{"formula": "MoNS", "sg": "#166", "case": "orbitals: Mo N S", "xc": "r2SCAN+rVV10", "relative S-p weight at the conduction band edge of the isolated layer [%]": 11}